Computed values

Task: estimate the r2SCAN meta-GGA result for TaNbNiP in P21/m.
Answer: real relative permittivity (n² − k²) at 633 nm 5.4 and imaginary permittivity ε″ at 633 nm 23

Task: estimate the r2SCAN meta-GGA result for V6WAl in Pm-3.
Answer: real relative permittivity (n² − k²) at 633 nm -7.9 and imaginary permittivity ε″ at 633 nm 27

Task: estimate the r2SCAN meta-GGA result for Ga2Al in Cmmm.
Answer: real relative permittivity (n² − k²) at 633 nm -64 and imaginary permittivity ε″ at 633 nm 17

Q: What does r2SCAN meta-GGA give for La4NS3 in I4/mmm?
A: The real relative permittivity (n² − k²) at 633 nm is -0.47 and the imaginary permittivity ε″ at 633 nm is 1.3.